Computed values

Ba3As4O [P21/c] / r2SCAN with spin–orbit coupling / valence spin splitting 0.00 meV / valence spin splitting coefficient α 0.00 eV Å / conduction spin splitting 0.00 meV / conduction spin splitting coefficient α 0.00 eV Å
C<sub>12</sub>H<sub>10</sub>Cl<sub>2</sub>N<sub>2</sub>Zn [P-1] / r2SCAN with spin–orbit coupling / valence spin splitting 0.00 meV / valence spin splitting coefficient α 0.00 eV Å / conduction spin splitting 0.00 meV / conduction spin splitting coefficient α 0.00 eV Å
Ba2YNbO6 [I4/m] / r2SCAN with spin–orbit coupling / valence spin splitting 0.00 meV / valence spin splitting coefficient α 0.00 eV Å / conduction spin splitting 0.00 meV / conduction spin splitting coefficient α 0.00 eV Å
InSe<sub>3</sub> [P1] / r2SCAN with spin–orbit coupling / valence spin splitting 59 meV / conduction spin splitting 60 meV
TlCu<sub>2</sub>TaS<sub>4</sub> [Ama2] / r2SCAN with spin–orbit coupling / valence spin splitting 0.00 meV / conduction spin splitting 140 meV / conduction spin splitting coefficient α 0.89 eV Å
Cs<sub>2</sub>PdPt<sub>2</sub>S<sub>4</sub> [Fmmm] / r2SCAN with spin–orbit coupling / valence spin splitting 0.00 meV / valence spin splitting coefficient α 0.00 eV Å / conduction spin splitting 0.00 meV / conduction spin splitting coefficient α 0.00 eV Å
K<sub>2</sub>Pb<sub>2</sub>O<sub>3</sub> [I2<sub>1</sub>3] / r2SCAN with spin–orbit coupling / valence spin splitting 0.00 meV / valence spin splitting coefficient α 0.12 eV Å / conduction spin splitting 82 meV / conduction spin splitting coefficient α 0.95 eV Å
CaAu<sub>2</sub>O<sub>4</sub> [I4<sub>1</sub>/a] / r2SCAN with spin–orbit coupling / valence spin splitting 0.00 meV / valence spin splitting coefficient α 0.00 eV Å / conduction spin splitting 0.00 meV / conduction spin splitting coefficient α 0.00 eV Å
ZnGaAlTe<sub>2</sub>Se<sub>2</sub> [P1] / r2SCAN with spin–orbit coupling / valence spin splitting 0.00 meV / valence spin splitting coefficient α 0.17 eV Å / conduction spin splitting 5 meV / conduction spin splitting coefficient α 0.22 eV Å
BaGaF<sub>5</sub> [P2<sub>1</sub>] / r2SCAN with spin–orbit coupling / valence spin splitting 0.00 meV / conduction spin splitting 0.00 meV
MgIn<sub>2</sub>F<sub>4</sub> [I4/mmm] / r2SCAN with spin–orbit coupling / valence spin splitting 0.00 meV / valence spin splitting coefficient α 0.00 eV Å / conduction spin splitting 0.00 meV / conduction spin splitting coefficient α 0.00 eV Å
Ag<sub>2</sub>HgSnS<sub>4</sub> [Pmn2<sub>1</sub>] / r2SCAN with spin–orbit coupling / valence spin splitting 7 meV / valence spin splitting coefficient α 0.10 eV Å / conduction spin splitting 0.00 meV / conduction spin splitting coefficient α 0.14 eV Å
Ca(IO<sub>3</sub>)<sub>2</sub>·H<sub>2</sub>O [P2<sub>1</sub>/c] / r2SCAN with spin–orbit coupling / valence spin splitting 0.00 meV / valence spin splitting coefficient α 0.00 eV Å / conduction spin splitting 0.00 meV / conduction spin splitting coefficient α 0.00 eV Å
FrIBr2 [R-3m] / r2SCAN with spin–orbit coupling / valence spin splitting 0.00 meV / valence spin splitting coefficient α 0.00 eV Å / conduction spin splitting 0.00 meV / conduction spin splitting coefficient α 0.00 eV Å
Na<sub>3</sub>PaNb<sub>2</sub>N<sub>6</sub> [C2/m] / r2SCAN with spin–orbit coupling / valence spin splitting 0.00 meV / valence spin splitting coefficient α 0.00 eV Å / conduction spin splitting 0.00 meV / conduction spin splitting coefficient α 0.00 eV Å
CsNb(PO<sub>4</sub>)<sub>2</sub> [C2/m] / r2SCAN with spin–orbit coupling / valence spin splitting 0.00 meV / valence spin splitting coefficient α 0.00 eV Å / conduction spin splitting 0.00 meV / conduction spin splitting coefficient α 0.00 eV Å
Ba4Ir3NbO12 [R-3m] / r2SCAN with spin–orbit coupling / valence spin splitting 0.00 meV / valence spin splitting coefficient α 0.00 eV Å / conduction spin splitting 0.00 meV / conduction spin splitting coefficient α 0.00 eV Å
K8P2Po [Immm] / r2SCAN with spin–orbit coupling / valence spin splitting 0.00 meV / valence spin splitting coefficient α 0.00 eV Å / conduction spin splitting 0.00 meV / conduction spin splitting coefficient α 0.00 eV Å
Zr<sub>2</sub>Ni<sub>2</sub>AlSb [I-42d] / r2SCAN with spin–orbit coupling / valence spin splitting 14 meV / conduction spin splitting 0.00 meV / conduction spin splitting coefficient α 0.06 eV Å
SrPtS3 [Pnma] / r2SCAN with spin–orbit coupling / valence spin splitting 0.00 meV / valence spin splitting coefficient α 0.00 eV Å / conduction spin splitting 0.00 meV / conduction spin splitting coefficient α 0.00 eV Å
gamma-Y<sub>2</sub>Si<sub>2</sub>O<sub>7</sub> / r2SCAN with spin–orbit coupling / valence spin splitting 0.00 meV / valence spin splitting coefficient α 0.00 eV Å / conduction spin splitting 0.00 meV / conduction spin splitting coefficient α 0.00 eV Å
SrCa<sub>2</sub>Sb<sub>2</sub> [P-3m1] / r2SCAN with spin–orbit coupling / valence spin splitting 0.00 meV / valence spin splitting coefficient α 0.00 eV Å / conduction spin splitting 0.00 meV / conduction spin splitting coefficient α 0.00 eV Å
SrZrO<sub>3</sub> [R-3] / r2SCAN with spin–orbit coupling / valence spin splitting 0.00 meV / valence spin splitting coefficient α 0.00 eV Å / conduction spin splitting 0.00 meV / conduction spin splitting coefficient α 0.00 eV Å
Pb2RuO5 [I4mm] / r2SCAN with spin–orbit coupling / valence spin splitting 65 meV / valence spin splitting coefficient α 0.30 eV Å / conduction spin splitting 73 meV